Bi substituting for Y in orthorhombic yttrium tantalum nitride (YTaN$_2$) in Pnma (1 out of 8) was studied in DFT-PBEsol, where its substitution energy E$_{sub}$ equals 6.3 eV.
Within DFT-PBEsol, a (311)-oriented film of Ag (approximately 10 Å thick, with Pd on the outermost Ag sites) is found to have a density of states within about 0.2 eV of the Fermi energy of 0.382 states/eV per atom.